Simulation summary

r2SCAN+rVV10 run on bare GaAs(110), reaction AlMe3 → AlMe2* + Me* (dissociative adsorption), 1.35 nm² cell finished: length of the new Al-As bond in the product = 2.44 Å, length of the new C-Ga bond in the product = 1.97 Å